Simulation summary

We ran DFT-LDA on CaZnGa (space group P63/mmc) and found that its energy of formation is -0.45 eV/atom. When NaRuF6 (space group R-3) is calculated with HSE (remark: doubtful: it relaxed to a cell whose proportions differ from the given one's by over 8%), the energy of formation is -2.23 eV/atom. When Cu$_4$Sn$_2$S$_2$TeSe$_3$ (space group #1) is calculated with HSE, the energy of formation is -0.36 eV/atom. When V6AlZn (space group Pm-3) is calculated with MACE-MPA-0 (machine-learned potential), the energy of formation is -0.07 eV/atom. We ran GGA-PBEsol on LiGaSTe (space group #24) and found that its energy of formation is -0.79 eV/atom. When Cu$_2$SiO$_4$ (space group #122) is calculated with rMS-RPBEl (remark: doubtful: it includes the strain energy of another functional's geometry), the energy of formation is -1.21 eV/atom. We ran r²SCAN on Ca$_2$Co$_2$O$_5$ (space group #46) (remark: not the ground state; doubtful: the cell's symmetry or starting geometry may have kept it from a lower structure) and found that its energy of formation is -2.13 eV/atom. We ran r²SCAN+D3(BJ) on TiTa$_2$Sb (space group #131) and found that its energy of formation is -0.26 eV/atom. We ran r²SCAN on NbAsP (space group #129) and found that its energy of formation is -0.58 eV/atom. We ran PET-OMat-S (machine-learned potential) on V$_2$In (space group #139) and found that its energy of formation is 0.05 eV/atom. We ran optB86b-vdW on Ga$_4$AlAs$_5$ (space group #82) (remark: doubtful: it includes the strain energy of another functional's geometry) and found that its energy of formation is -0.35 eV/atom. We ran rVV10 on tungsten trifluoride (space group #12) and found that its energy of formation is -2.21 eV/atom.